Calculated properties

We ran r2SCAN+rVV10 on tetragonal Pd4Pt4Sn (space group I4/mmm) and found that its plasma frequency along a is 5.24 eV, its plasma frequency along b is 5.24 eV, its plasma frequency along c is 5.99 eV and its highest plasma frequency of any direction is 5.99 eV.

We ran r²SCAN on cubic YSn3 and found that its logarithmic mean energy of the phonons that couple in r2SCAN is 7.2 meV, its London penetration depth without defects in r2SCAN is 39 nm, its coherence length without defects in r2SCAN is 70 nm, its spread of the superconducting gap over the Fermi surface in r2SCAN is 14 % and its product of λ and the phonons' mean square energy in r2SCAN is 107 meV².

When Ta4SnC2 (space group Cmcm) is calculated with the Boltzmann equation for a metal (r2SCAN, scaled by Ziman's formula, with PBEsol's spin-orbit correction), the phonon-limited resistivity at 77 K by Ziman's formula in r2SCAN, with any correction for spin-orbit coupling is 16.37 μΩ cm.

We ran r2SCAN, from the optical spectrum on hexagonal Zr2GeTe (space group P63/mmc) and found that its plasma energy of the free electrons is 2.69 eV.

When Cu2O (space group Pn-3m) (temperature: 300) is calculated with HSE06, the lattice thermal conductivity in its best direction at 300 K by the Boltzmann equation in HSE06 is 8.06 W/(m K), the mean lattice thermal conductivity with one isotope of each element at 300 K by the Boltzmann equation in HSE06 is 8.19 W/(m K), the share of the heat-carrying phonons' scattering that is by four-phonon collisions at 300 K by the Boltzmann equation in HSE06 is 22.8 %, the free path beyond which half of the heat is carried at 300 K by the Boltzmann equation in HSE06 is 12.9 nm, the lattice thermal conductivity along a at 300 K by the Boltzmann equation in HSE06 is 8.06 W/(m K) and the lattice thermal conductivity along b at 300 K by the Boltzmann equation in HSE06 is 8.06 W/(m K). In the lab, it shows a thermal conductivity of 5.6 W/(m K) (single crystal, 300 K).

When triclinic Al11O15N (space group P1) (temperature: 300) is calculated with Boltzmann equation in PET-MAD, on a structure that the potential relaxed and DFT didn't, the mean lattice thermal conductivity at 300 K by the Boltzmann equation in a learned potential is 24.78 W/(m K), the lattice thermal conductivity in its best direction at 300 K by the Boltzmann equation in a learned potential is 26.64 W/(m K), the lattice thermal conductivity in its worst direction at 300 K by the Boltzmann equation in a learned potential is 21.44 W/(m K), the ratio of the best direction's lattice thermal conductivity to the worst's at 300 K by the Boltzmann equation in a learned potential is 1.24, the mean lattice thermal conductivity with one isotope of each element at 300 K by the Boltzmann equation in a learned potential is 24.79 W/(m K) and the mean width of the phonons, as a share of their frequency, at 300 K by the Boltzmann equation in a learned potential is 0.78 %.

When tetragonal AgCuZnGeTe4 (space group I-4) (temperature: 300) is calculated with r²SCAN, the lattice thermal conductivity along c at 300 K by the Boltzmann equation in r2SCAN is 3.51 W/(m K).

We ran r²SCAN on orthorhombic NaZnAl (space group Imma) and found that its net moment is 0.00 μB per atom.

When the (110) surface of epsilon-FeSi (space group P213) (no spin) is calculated with PBEsol, the surface energy is 2.81 J/m².

We ran r²SCAN on RaSiO3 (space group Pm-3m) and found that its energy of formation is -2.46 eV per atom.

When tetragonal Cu4GeO4 (space group P42/n) is calculated with r²SCAN, the net moment is 0.00 μB per atom.

We ran HSE06 on orthorhombic MgTa2O6 (space group Pbcn) (remark: without LO-TO splitting) and found that its top optical phonon is 925 cm⁻¹.